Calculated properties

compound & symmetry & case & theory & remark & log10 Li self-diffusivity (or upper limit) in MD simulations with a DFT-corrected force field at T = 1000 K and 4% Li-site vacancy concentration [cm²/s] \\
\hline
LiCrSiO4 & P4122 & element: Li, temperature: 1000, vacancies: 4 & PET-OMat corrected by r²SCAN+U, by classical dynamics & perhaps an upper limit & -6.29 \\